Computed values

Task: estimate the r²SCAN result for a complex of a carbon atom occupying a silicon lattice site and a carbon atom occupying a silicon lattice site in α-quartz silica (charge +1, C1 symmetry, local vibrational mode: the 4th highest of 5) (remark: may lie within the host's longitudinal optical band).
Answer: fraction of the mode's kinetic energy on the defect C atom that is closer to its nearest O 0.45, mode kinetic energy fraction on O at 1.33 Å from the defect's C 0.19, mode kinetic energy fraction on O at 1.34 Å from the defect's C 0.05 and inclination to the crystallographic c axis of the motion of whichever defect C is nearer to its closest O 75 deg

Task: estimate the r²SCAN result for a complex of antisite silicon on the carbon sublattice and a vanadium atom occupying a silicon lattice site in 4H-silicon carbide [P6$_{3}$mc] (4H polytype, charge +2, Cs symmetry, local vibrational mode: the 5th highest of 5, mostly of atoms other than the defect's Si, in a phonon gap).
Answer: fractional contribution to the mode kinetic energy from a C neighbour 1.92 Å away from the Si of the defect 0.32, modal KE fraction (nearby C, higher value of 2) 0.23 and mode kinetic energy fraction on the smaller contributor of 2 nearby C atoms 0.09

Q: What does r²SCAN give for As on Si's site next to B on Si's site in diamond cubic Si [Fd-3m] (charge 0, C3v symmetry, local vibrational mode: the 2nd highest of 2) (remark: less sure, as it changed much in a smaller cell)?
A: The fractional contribution of the defect's boron atom to the kinetic energy of the mode is 0.46, the kinetic energy fraction of the mode localised on the largest contributor of the 3 Si neighbours at 2.09 Å from the defect B is 0.07, the fraction of the mode's kinetic energy on a Si atom 2.09 Å from the defect's B atom (2nd largest fraction among 3 such atoms) is 0.06, the squared amplitude of the normalised mass-weighted eigenvector on a Si atom 2.09 Å from the defect B, 3rd largest of 3 such values is 0.06 and the angle between ⟨111⟩ and the displacement of the defect B atom is 2 deg.